When a H substitutional on N (H_N) in YAl3N4 (Cm) (ordered alloy, Wyckoff position 2a, neighbors: 2 Al + 2 Y, mean distance 1.99 Å) is calculated with DD-RSH-CAM, the 0–0 transition energy for hole capture starting from charge state +1 is 2.46 eV, the relaxation energy for hole capture in charge state +1 is 1.01 eV, the ⟨ħω⟩ (h⁺ capture, initial q = +1) is 68 meV, the lower bound on the electron–phonon coupling strength (Huang–Rhys S) for hole capture at defect charge +1 is 14.9, the classical NMP hole-capture barrier (initial charge state +1) is 0.52 eV and the peak emission energy Eem for hole capture at charge +1 (if radiative) is 1.45 eV.

When Zn on Al's site in α-Al2O3 (R-3c) is calculated with hybrid DFT (HSE06) (remark: a lower state may be missing; not checked against measurements), the no-phonon line energy for electron trapping by the defect in charge state 0 is 7.09 eV, the lattice relaxation energy for electron capture by the 0 charge state is 0.85 eV, the average phonon energy ⟨ħω⟩ for electron trapping at a defect of charge 0 is 82 meV, the lower-bound Huang-Rhys factor for capture of an electron by the defect with charge 0 is 10.3, the classical activation energy for non-radiative electron capture by a centre of charge 0 is 11.55 eV and the emission peak energy for radiative electron capture in charge state 0 is 6.25 eV.

When a Ge substitutional on Al (Ge_Al) in CuAu-ordered GaAlAs2 (P-4m2) (ordered alloy) is calculated with DD-RSH-CAM (remark: a lower state may be missing; a charge may not be stable; this method missed its lab check on levels), the 0–0 transition energy for hole capture starting from charge state 0 is 1.82 eV, the relaxation energy for hole capture in charge state 0 is 0.20 eV, the ⟨ħω⟩ (h⁺ capture, initial q = 0) is 28 meV, the lower bound on the electron–phonon coupling strength (Huang–Rhys S) for hole capture at defect charge 0 is 7.2, the classical NMP hole-capture barrier (initial charge state 0) is 3.26 eV and the peak emission energy Eem for hole capture at charge 0 (if radiative) is 1.62 eV.

We ran hybrid DFT (HSE06) on a Sn substitutional on Mo (Sn_Mo) in rhombohedral MoS2 and found that its 0–0 transition energy for hole capture starting from charge state -2 is 0.77 eV, its relaxation energy for hole capture in charge state -2 is 0.06 eV, its peak emission energy Eem for hole capture at charge -2 (if radiative) is 0.71 eV and its emission linewidth at 300 K for hole capture by the -2 charge state is 0.13 eV.

When an Ag substitutional on Al (Ag_Al) in InAl7N8 (Cm) (ordered compound, not a random alloy, Wyckoff site 2a, 4 × N at d_avg = 1.91 Å) is calculated with hybrid DFT (HSE06), the no-phonon line energy for electron trapping by the defect in charge state -1 is 2.29 eV, the lattice relaxation energy for electron capture by the -1 charge state is 0.60 eV, the average phonon energy ⟨ħω⟩ for electron trapping at a defect of charge -1 is 75 meV, the lower-bound Huang-Rhys factor for capture of an electron by the defect with charge -1 is 8.0, the classical activation energy for non-radiative electron capture by a centre of charge -1 is 1.21 eV and the emission peak energy for radiative electron capture in charge state -1 is 1.70 eV.

We ran r2SCAN with HSE06 band edges on Ag on Y's site in cubic Y2O3 (Ia-3) (on the 8a site with 6 O neighbours at a mean 2.28 Å) and found that its no-phonon line energy for electron trapping by the defect in charge state -1 is 3.00 eV, its lattice relaxation energy for electron capture by the -1 charge state is 1.14 eV, its average phonon energy ⟨ħω⟩ for electron trapping at a defect of charge -1 is 52 meV, its lower-bound Huang-Rhys factor for capture of an electron by the defect with charge -1 is 21.8, its classical activation energy for non-radiative electron capture by a centre of charge -1 is 0.76 eV and its emission FWHM at 300 K for electron capture in charge state -1 is 0.66 eV.

When a Zn substitutional on Si (Zn_Si) in β-SiC is calculated with DD-RSH-CAM (remark: a charge may not be stable), the no-phonon line energy for electron trapping by the defect in charge state 0 is 1.47 eV, the lattice relaxation energy for electron capture by the 0 charge state is 0.31 eV, the average phonon energy ⟨ħω⟩ for electron trapping at a defect of charge 0 is 67 meV, the lower-bound Huang-Rhys factor for capture of an electron by the defect with charge 0 is 4.7, the classical activation energy for non-radiative electron capture by a centre of charge 0 is 1.09 eV and the emission peak energy for radiative electron capture in charge state 0 is 1.16 eV.

When an As substitutional on S (As_S) in zinc blende ZnS is calculated with hybrid DFT (HSE06) (remark: not checked against measurements), the no-phonon line energy for electron trapping by the defect in charge state 0 is 2.27 eV, the lattice relaxation energy for electron capture by the 0 charge state is 0.51 eV, the average phonon energy ⟨ħω⟩ for electron trapping at a defect of charge 0 is 29 meV, the lower-bound Huang-Rhys factor for capture of an electron by the defect with charge 0 is 17.6, the classical activation energy for non-radiative electron capture by a centre of charge 0 is 1.51 eV and the emission peak energy for radiative electron capture in charge state 0 is 1.76 eV.

When a Bi substitutional on Si (Bi_Si) in β-Si3N4 (P6_3/m) is calculated with r2SCAN with HSE06 band edges (remark: a charge may not be stable; this method missed its lab check on levels), the no-phonon line energy for electron trapping by the defect in charge state 0 is 3.85 eV, the lattice relaxation energy for electron capture by the 0 charge state is 0.92 eV, the average phonon energy ⟨ħω⟩ for electron trapping at a defect of charge 0 is 96 meV, the lower-bound Huang-Rhys factor for capture of an electron by the defect with charge 0 is 9.6, the classical activation energy for non-radiative electron capture by a centre of charge 0 is 2.34 eV and the emission FWHM at 300 K for electron capture in charge state 0 is 0.72 eV.

We ran r2SCAN with HSE06 band edges on interstitial F (F_i) in MgO (Fm-3m) (remark: a lower state may be missing) and found that its no-phonon line energy for electron trapping by the defect in charge state 0 is 3.83 eV, its lattice relaxation energy for electron capture by the 0 charge state is 2.29 eV, its average phonon energy ⟨ħω⟩ for electron trapping at a defect of charge 0 is 70 meV, its lower-bound Huang-Rhys factor for capture of an electron by the defect with charge 0 is 32.8, its classical activation energy for non-radiative electron capture by a centre of charge 0 is 0.26 eV and its emission FWHM at 300 K for electron capture in charge state 0 is 1.01 eV.

We ran hybrid DFT (HSE06) on Hf on Al's site in MgAl2O4 spinel (Fd-3m) (remark: a lower state may be missing; this method missed its lab check on levels) and found that its 0–0 transition energy for hole capture starting from charge state 0 is 6.30 eV, its relaxation energy for hole capture in charge state 0 is 1.29 eV, its ⟨ħω⟩ (h⁺ capture, initial q = 0) is 76 meV, its lower bound on the electron–phonon coupling strength (Huang–Rhys S) for hole capture at defect charge 0 is 17.1, its classical NMP hole-capture barrier (initial charge state 0) is 4.83 eV and its peak emission energy Eem for hole capture at charge 0 (if radiative) is 5.00 eV.

When a Hf substitutional on Al (Hf_Al) in ScAl7N8 (Cm) (ordered compound, not a random alloy, Wyckoff site 2a, 4 × N at d_avg = 1.91 Å) is calculated with hybrid DFT (HSE06) (remark: a lower state may be missing; this method missed its lab check on levels), the 0–0 transition energy for hole capture starting from charge state 0 is 4.71 eV, the relaxation energy for hole capture in charge state 0 is 0.92 eV, the ⟨ħω⟩ (h⁺ capture, initial q = 0) is 71 meV, the lower bound on the electron–phonon coupling strength (Huang–Rhys S) for hole capture at defect charge 0 is 13.0, the classical NMP hole-capture barrier (initial charge state 0) is 3.91 eV and the peak emission energy Eem for hole capture at charge 0 (if radiative) is 3.79 eV.